Crystal, Symmetry, Functional, Remark, ω_max(Γ) [1/cm]
Au3SiF7, "Cm, no. 8", GGA-PBEsol, without LO-TO splitting, 802